DFT results

With SevenNet-0 (machine-learned potential), we obtain for a neutral Ca vacancy in calcium thiogallate [Cccm, no. 66] (relative to the pure elements, supercell of 28 atoms) a formation energy E_f of 5.65 eV.
With PBE+D3(BJ), we obtain for a neutral Ge antisite on the Sn site in ordered Sn0.5Ge0.5Se2 [P2/m, no. 10] (+1.5% equibiaxial strain in (100) ∥ {0001}_hex, supercell size: 24 atoms, pure elemental reservoirs) a formation energy E_f of 0.70 eV.
Calculations on a neutral Al antisite on the Co site (site 2 of 3) in RuCo5Al6 [P4/mmm, no. 123] (relative to the pure elements, supercell of 24 atoms) with PBE yield a formation energy E_f of 1.44 eV.
With PBEsol, we obtain for a neutral N interstitial in ZnAl3C3 [R3m, no. 160] (relative to the pure elements, supercell of 28 atoms) a formation energy E_f of -0.59 eV.
With PBEsol, we obtain for a neutral Cu interstitial in ordered Si0.5Ge0.5 [Pmma, no. 51] (32-site supercell, μ_Si at the Si-rich limit) a formation energy E_f of 1.56 eV.
With PBEsol, we obtain for a neutral Sb vacancy in GaAlPSb [Cm, no. 8] (36-atom supercell, -1.5% in-plane biaxial strain, (10-10)-oriented in the ordered crystal's frame, pure-element reservoirs) a formation energy E_f of 1.88 eV.
With r2SCAN, we obtain for a neutral Au antisite on the Ge site (site 2 of 2) in K3AuGe4 [Pmmn, no. 59] (relative to the pure elements, supercell of 32 atoms) (remark: doubtful) a formation energy E_f of 1.50 eV.
With MACE-MPA-0+D3(BJ) (machine-learned potential), we obtain for a neutral B vacancy in cristobalite-type boron arsenate [I-4, no. 82] (relative to the pure elements, supercell of 30 atoms) a formation energy E_f of 10.44 eV.
Calculations on a neutral Ni antisite on the Co site in CoNiSi4 [R-3m, no. 166] (relative to the pure elements, supercell of 24 atoms) with LDA (remark: doubtful: it includes the strain energy of another functional's geometry) yield a formation energy E_f of 0.51 eV.
With PBEsol, we obtain for a neutral S antisite on the Sb site in costibite cobalt antimony sulfide [Pmn2_1, no. 31] (relative to the pure elements, supercell of 24 atoms) a formation energy E_f of 0.20 eV.
With PBEsol+D3(BJ), we obtain for a neutral Cd interstitial in Cd3ZnTe4 [P-43m] (32-atom cell, from the pure elements) (remark: doubtful: it includes the strain energy of another functional's geometry) a formation energy E_f of 1.38 eV.
With BLYP, we obtain for a neutral Sn vacancy in Cu3Sn [P6_3/mmc, no. 194] (24-site supercell, μ_Cu at the Cu-rich limit) (remark: doubtful: it includes the strain energy of another functional's geometry) a formation energy E_f of 0.32 eV.
With LDA, we obtain for a neutral O vacancy (next to 3 Ge and 1 Mg) in magnesium metagermanate [C2/m, no. 12] (relative to the pure elements, supercell of 30 atoms) (remark: doubtful: it includes the strain energy of another functional's geometry) a formation energy E_f of 4.69 eV.
With vdW-DF2, we obtain for a neutral O vacancy (next to 2 Ga, 1 Mg and 1 Sc) in MgScGaO4 [Imma] (28-atom cell, from the pure elements) (remark: doubtful: it includes the strain energy of another functional's geometry) a formation energy E_f of 5.41 eV.
Calculations on a neutral Ge vacancy in GeSb2Se2Te2 [R3m, no. 160] (relative to the pure elements, supercell of 28 atoms) with SevenNet-l3i5 (machine-learned potential) (remark: doubtful: it includes the strain energy of another functional's geometry) yield a formation energy E_f of 0.88 eV.
With r2SCAN, we obtain for a neutral Mo antisite on the W site in WMoS2Te2 [P3m1, no. 156] (relative to the pure elements, supercell of 24 atoms) (remark: doubtful: it includes the strain energy of another functional's geometry) a formation energy E_f of -0.52 eV.